Calculations on a polar o-phase (Pca21) Hf0.5Zr0.5O2 (001) film with 8 layers of metal ions and vacuum on both sides (polar axis ∥ c, alternating Hf/Zr planes, 2 H2O added per face per 26 Å², +/− faces from as-cut P) with r2SCAN+rVV10 (remark: not checked against measurements; the film left that phase as it relaxed, and what it became depends on the search) yield a mean bond length of O bound to 3 cations (at the polarization's positive face) of 2.09 Å, a mean Bader charge of O bound to 3 cations (at the polarization's positive face) of -1.30 e, a mean bond length of OH bound to 2 cations (at the polarization's positive face) of 2.19 Å and a mean Bader charge of OH bound to 2 cations (at the polarization's positive face) of -0.70 e.
With r2SCAN+rVV10, we obtain for a polar o-phase (Pca21) ZrO2 (111) film with 2 layers of metal ions and vacuum on both sides (polar along c, each face carrying 4 H2O per 46 Å² cell, with 1 H⁺ fewer on the positive face and 1 more on the negative face) (remark: not checked against measurements) a mean bond length of O bound to 3 cations (at the polarization's positive face) of 2.14 Å, a mean Bader charge of O bound to 3 cations (at the polarization's positive face) of -1.32 e, a mean bond length of O bound to 4 cations (at the polarization's positive face) of 2.17 Å, a mean Bader charge of O bound to 4 cations (at the polarization's positive face) of -1.34 e, a mean bond length of OH bound to 1 cation (at the polarization's positive face) of 2.12 Å and a mean Bader charge of OH bound to 1 cation (at the polarization's positive face) of -0.68 e.
With r2SCAN+rVV10, we obtain for a polar o-phase (Pca21) HfO2 (111) film with 5 layers of metal ions and vacuum on both sides (bulk P along [001], 4 surface oxygen per face per 45 Å² cell replaced, each by 2 fluorine atoms) (remark: not checked against measurements) a mean bond length of O bound to 3 cations (at the polarization's negative face) of 2.09 Å and a mean Bader charge of O bound to 3 cations (at the polarization's negative face) of -1.30 e.
Calculations on the 12-cation-layer α-Al2O3(10-10) slab (corundum, R-3c) in vacuum (planes indexed using lattice constants 4.8, 4.8, 13.0 Å, after adsorption of 6 HF on each face of the 62 Å² cell) with r2SCAN+rVV10 (remark: not checked against measurements) yield a mean bond length of O bound to 3 cations (at the surface) of 1.84 Å, a mean Bader charge of O bound to 3 cations (at the surface) of -1.62 e, a mean bond length of OH bound to 2 cations (at the surface) of 1.84 Å, a mean Bader charge of OH bound to 2 cations (at the surface) of -0.82 e, a mean bond length of OH bound to 3 cations (at the surface) of 1.95 Å and a mean Bader charge of OH bound to 3 cations (at the surface) of -0.85 e.
Calculations on a (0001) slab in vacuum with 10 cation layers cleaved from bulk wurtzite ZnO (space group P6_3mc) (without adsorbed species) with r2SCAN+rVV10 (remark: not checked against measurements; the relaxation didn't fully converge) yield a mean bond length of O bound to 3 cations (at the polarization's negative face) of 1.89 Å and a mean Bader charge of O bound to 3 cations (at the polarization's negative face) of -1.15 e.